Crystal  Case  Functional  Remark  Result
interstitial H at the PtSi(110)/Si0.5Ge0.5(111) interface  areal density 1.25 × 10¹⁴ cm⁻²  HSE06  another sort of site lies lower; an idealized interface; the same calculation in r2SCAN failed its lab check  E_seg (relative to bulk Si0.5Ge0.5) -1.65 eV; E_seg (relative to bulk PtSi) -1.58 eV; impurity transfer energy from bulk Si0.5Ge0.5 to bulk PtSi -0.07 eV
C substituting for Sb at the InAs/GaSb(001) heterointerface  areal density 1.33 × 10¹⁴ cm⁻²  HSE06  -  E_seg (relative to bulk GaSb) -0.08 eV
interfacial In_Ge or In_Si defect in the Ge/Si(111) heterostructure  areal density 1.95 × 10¹⁴ cm⁻²  HSE06  -  E(impurity at interface) − E(impurity in bulk Si) -0.45 eV; E(impurity at interface) − E(impurity in bulk Ge) 0.05 eV; transfer energy from bulk Si to bulk Ge -0.50 eV
Tl in place of Ge or Si at the interface of Si0.5Ge0.5 on Si(111)  1.95×10¹⁴ per cm²  r²SCAN  the alloy is an ordered stand-in  E(impurity at interface) − E(impurity in bulk Si) -0.20 eV; E_seg (relative to bulk Si0.5Ge0.5) 0.04 eV; E(impurity in Si0.5Ge0.5) − E(impurity in Si) -0.23 eV
Si→Al substitution at the Y3Si5(0001)/Si(111) junction interface  areal density 1.3 × 10¹⁴ cm⁻²  HSE06  the reference site may not be converged; an idealized interface; the same calculation in r2SCAN failed its lab check  E(impurity at interface) − E(impurity in bulk Si) -1.08 eV; E_seg (relative to bulk Y3Si5) 0.04 eV; E(impurity in Y3Si5) − E(impurity in Si) -1.12 eV
Sb in place of Ge or Si at the interface of PtSi(110) on Si0.5Ge0.5(111)  1.25×10¹⁴ per cm²  r²SCAN  the reference site may not be converged; a lone dopant may differ; an idealized interface; this method failed its lab check  E_seg (relative to bulk Si0.5Ge0.5) -1.07 eV; E_seg (relative to bulk PtSi) -1.75 eV; impurity transfer energy from bulk Si0.5Ge0.5 to bulk PtSi 0.68 eV
Pt_Co at the CoSi2(110)/Si(110) interface  areal density 0.8 × 10¹⁴ cm⁻²  r²SCAN  the contact is strongly strained; an idealized interface; this method failed its lab check  E_seg (relative to bulk CoSi2) -0.11 eV
Si→As substitution at the CoSi2/Si(111) interface (type B)  areal density 1.95 × 10¹⁴ cm⁻²  r²SCAN  the contact is strongly strained; an idealized interface; this method failed its lab check  E(impurity at interface) − E(impurity in bulk Si) -0.79 eV; E_seg (relative to bulk CoSi2) -1.02 eV; E(impurity in CoSi2) − E(impurity in Si) 0.23 eV
oxygen replacing carbon at the interface of TiC(111) with 4H-SiC(000-1)  areal density 3.05 × 10¹⁴ cm⁻²  HSE06  a lone dopant may differ; an idealized interface; the same calculation in r2SCAN failed its lab check on Si and Ge  segregation energy from bulk 4H-SiC -2.73 eV; E_seg (relative to bulk TiC) 1.25 eV; impurity energy difference between bulk TiC and bulk 4H-SiC, E(TiC) − E(4H-SiC) -3.98 eV; electron Schottky barrier height shift, doped minus undoped 0.15 eV
Mo_Co at the CoSi2(001)/Si(001) interface with 0.5 ML Co  areal density 1.69 × 10¹⁴ cm⁻²  r²SCAN  another sort of site lies lower; the contact is strongly strained; a lone dopant may differ; an idealized interface; this method failed its lab check  E_seg (relative to bulk CoSi2) -0.70 eV
phosphorus replacing silicon at the interface of TiC(111) with 4H-SiC(0001)  areal density 0.76 × 10¹⁴ cm⁻²  r²SCAN  the reference site may not be converged; an idealized interface; this method failed its lab check on Si and Ge  segregation energy from bulk 4H-SiC -1.47 eV
Sn in place of Ge or Si at the interface of SiO2 on Si0.75Ge0.25(001)  0.83×10¹⁴ per cm²  r²SCAN  an idealized interface; this method failed its lab check  E_seg (relative to bulk Si0.75Ge0.25) -0.10 eV; upward shift of the SiO2 band edges relative to those of Si0.75Ge0.25 caused by the dopant -0.01 eV